Computed values

Compound	Case	Method	Remark	Lower-bound log₁₀ uptake-rate ratio, TiN(100)/Si₃N₄, at 150 °C	Lower-bound log₁₀ uptake-rate ratio, TiN(100)/Si₃N₄, at 250 °C	Lower-bound log₁₀ uptake-rate ratio, TiN(100)/Si₃N₄, at 350 °C	Upper limit of log10 of the uptake rate on TiN(100) over that on Si₃N₄ at 150 °C	Upper limit of log10 of the uptake rate on TiN(100) over that on Si₃N₄ at 250 °C	Upper limit of log10 of the uptake rate on TiN(100) over that on Si₃N₄ at 350 °C
clean (100) face of TiN versus amorphous Si₃N₄ carrying 4.3 NH₂ and 4.3 NH groups per square nanometer	initial uptake of tricarbonyl(trimethylenemethane)ruthenium after the inhibitor butanethiol (100 Pa; a full layer wherever it stays), precursor at 10 Pa	transition-state theory on optB88-vdW//r²SCAN+rVV10 (no better than guessing on published processes)	r2SCAN+rVV10 missed its lab check on sticking probabilities; first steps on ideal surfaces, not a film's selectivity; one patch of a glass that a learned potential made; the limits are for a further step that takes 1 s or no time; the slab has a lower form; this approach missed its lab check on selectivity; uptake on TiN(100) may be too low	-55.7	-45.4	-38.5	-50.9	-40.1	-34.0